Calculated properties

At the TM level, Pb4CdS5 (space group I4/m) shows a m_h* (harmonic average over directions) of 0.356 mₑ.

According to GGA-PBEsol, rhombohedral InGa₄Al₂P₇ (space group R3m, No. 160) has a m_h* (harmonic average over directions) of 0.333 mₑ, a modulus of rigidity (Hill average) of 46.63 GPa, a polycrystalline Young's modulus (Hill) of 117.6 GPa, an elastic stiffness coefficient c11 of 151.7 GPa and an elastic stiffness coefficient c12 of 50.25 GPa.

According to N12, CsKZnSiTe4 (space group I222) has a m_h* (harmonic average over directions) of 0.528 mₑ, a highest zone-center phonon frequency of the computed cell of 361.1 cm-1 and a mixing enthalpy with respect to I-42m Cs₂ZnSiTe₄ and I-42m K₂ZnSiTe₄ of 8.741 meV/atom.

At the SCAN+rVV10 level, trigonal Mg₂Zn₂S₃Te (space group P3m1, No. 156) shows a m_h* (harmonic average over directions) of 0.440 mₑ.

According to DFT-LDA, monoclinic Pb₄S₂SeTe (space group Cm, No. 8) (remark: doubtful: the gap is so narrow that the bands may be inverted) has a m_h* (harmonic average over directions) of 0.106 mₑ.

At the rVV10 level, PbBi2S4 (space group R-3m) shows a m_h* (harmonic average over directions) of 0.418 mₑ, a modulus of rigidity (Hill average) of 23.87 GPa, a polycrystalline Young's modulus (Hill) of 60.09 GPa, an elastic stiffness coefficient c11 of 90.90 GPa and an elastic stiffness coefficient c12 of 27.49 GPa.

At the DFT-LDA level, rhombohedral GeSn₂S₆ (space group R-3, No. 148) (remark: doubtful) shows a m_h* (harmonic average over directions) of 1.483 mₑ.

At the r2SCAN+SOC level, rhombohedral BaSrSbI (space group R3m, No. 160) shows a m_h* (harmonic average over directions) of 0.601 mₑ.

According to GGA-PBEsol, trigonal Ra₂ZnF₆ (space group P-3m1, No. 164) (remark: doubtful) has a m_h* (harmonic average over directions) of 3.311 mₑ.

According to r²SCAN, rhombohedral Ga₃B₄As₇ (space group R3m, No. 160) has a m_h* (harmonic average over directions) of 0.214 mₑ.

According to GGA-PBEsol, LiAlS2 (space group I-42d) has a m_h* (harmonic average over directions) of 0.702 mₑ, a modulus of rigidity (Hill average) of 21.30 GPa, a polycrystalline Young's modulus (Hill) of 55.63 GPa, an elastic stiffness coefficient c11 of 67.76 GPa and an elastic stiffness coefficient c12 of 31.00 GPa.

According to rVV10, rhombohedral Mo₂SSe₂Te (space group R3m, No. 160) has a m_h* (harmonic average over directions) of 0.981 mₑ, a modulus of rigidity (Hill average) of 31.51 GPa, a polycrystalline Young's modulus (Hill) of 78.16 GPa, an elastic stiffness coefficient c11 of 159.8 GPa and an elastic stiffness coefficient c12 of 41.30 GPa.

According to BEEF-vdW, tetragonal strontium aluminum niobate (space group I4/m, No. 87) (remark: doubtful) has a m_h* (harmonic average over directions) of 1.216 mₑ, a modulus of rigidity (Hill average) of 103.9 GPa, a polycrystalline Young's modulus (Hill) of 257.1 GPa, an elastic stiffness coefficient c11 of 310.3 GPa and an elastic stiffness coefficient c12 of 72.47 GPa.

According to r2SCAN+rVV10, tetragonal Cs₂KRbS₂ (space group P-4m2, No. 115) has a m_h* (harmonic average over directions) of 2.272 mₑ.

According to TASK, Ga2Ge2TeS (space group P2/m) has a m_h* (harmonic average over directions) of 0.227 mₑ.

At the r2SCAN+rVV10 level, Ag2InGaSSe3 (space group P1) shows a m_h* (harmonic average over directions) of 0.301 mₑ and a mixing enthalpy with respect to C2 Ag₂In₂SSe₃ and C2 Ag₂Ga₂SSe₃ of 0.591 meV/atom.

According to mTASK, rhombohedral MgZnAsI (space group R-3m, No. 166) has a m_h* (harmonic average over directions) of 0.322 mₑ.

At the HSE level, Mg2SiSeS3 (space group P1) (remark: doubtful) shows a m_h* (harmonic average over directions) of 1.276 mₑ.

According to r²SCAN, CsKSn2O3 (space group C2) has a m_h* (harmonic average over directions) of 0.339 mₑ.

According to GGA-PBEsol, tetragonal Fr₂NbSeBr₅ (space group I4mm, No. 107) (remark: doubtful) has a m_h* (harmonic average over directions) of 1.977 mₑ.

At the rVV10 level, triclinic SnPbCl₂I₂ (space group P-1, No. 2) (remark: doubtful: it relaxed to a cell whose proportions differ from the given one's by over 8%) shows a m_h* (harmonic average over directions) of 1.683 mₑ, a modulus of rigidity (Hill average) of 5.23 GPa, a polycrystalline Young's modulus (Hill) of 14.46 GPa, a highest zone-center phonon frequency of the computed cell of 186.8 cm-1, a mixing enthalpy with respect to C2/m PbClI and C2/m SnClI of -0.099 meV/atom and a Hill-averaged Poisson ratio of 0.382.

According to HISS, Zn2GeSiAs4 (space group I-42m) has a m_h* (harmonic average over directions) of 0.169 mₑ.

According to GGA-PBEsol, triclinic AgMnInS₃ (space group P1, No. 1) (remark: doubtful) has a m_h* (harmonic average over directions) of 0.571 mₑ.

At the r²SCAN level, monoclinic LaYTl₂TeS₃ (space group Pm, No. 6) shows a m_h* (harmonic average over directions) of 0.453 mₑ, a highest zone-center phonon frequency of the computed cell of 252.3 cm-1 and a mixing enthalpy with respect to P2/m LaYTl₂S₄ and P2/m LaYTl₂Te₄ of 22.96 meV/atom.

At the r²SCAN level, rhombohedral Ga₂Y₃N₅ (space group R3m, No. 160) shows a m_h* (harmonic average over directions) of 4.345 mₑ.

At the r²SCAN level, tetragonal MgAg₂SnS₄ (space group P-42m, No. 111) shows a m_h* (harmonic average over directions) of 0.486 mₑ.

At the AM05 level, hexagonal ScSeF (space group P6₃/mmc, No. 194) shows a m_h* (harmonic average over directions) of 0.445 mₑ, a modulus of rigidity (Hill average) of 54.20 GPa, a polycrystalline Young's modulus (Hill) of 138.6 GPa, an elastic stiffness coefficient c11 of 181.7 GPa and an elastic stiffness coefficient c12 of 100.0 GPa.

According to r²SCAN, KAuO2 (space group C2/m) has a m_h* (harmonic average over directions) of 1.653 mₑ.

At the GGA-PBEsol level, RbAgSb2S4 (space group C2) shows a m_h* (harmonic average over directions) of 0.516 mₑ.

At the DFT-LDA level, RbCu3Se2 (space group P-3m1) (remark: doubtful: it relaxed to a cell whose proportions differ from the given one's by over 8%) shows a m_h* (harmonic average over directions) of 0.479 mₑ.

At the rVV10 level, monoclinic Al₂SeS (space group P2/m, No. 10) shows a m_h* (harmonic average over directions) of 0.439 mₑ, a modulus of rigidity (Hill average) of 17.84 GPa, a polycrystalline Young's modulus (Hill) of 45.44 GPa, a highest zone-center phonon frequency of the computed cell of 459.3 cm-1 and a Hill-averaged Poisson ratio of 0.273.

At the r²SCAN level, tetragonal Ba₃Ti₂O₇ (space group I4/mmm, No. 139) (remark: doubtful: two programs disagree under PBEsol) shows a m_h* (harmonic average over directions) of 5.256 mₑ.